orthorhombic NiGe in Pnma, +1.6% biaxial strain in the (010) plane by r²SCAN+SOC -> density of states within about 0.2 eV of the Fermi level 0.318 states/eV per atom, energy relative to the unstrained cell 2.999 meV/atom, mean in-plane stress, positive in tension 2.368 GPa